r2SCAN run on Ca-Si co-doped wurtzite AlN with 16.7% Ca and 16.7% Si on the cation sites, (0001) epitaxial film, -1% biaxial strain, alloy modeled by one Al32Ca8Si8N48 SQS (remark: not checked against measurements) finished: lattice parameter a = 3.154 Å, c = 5.120 Å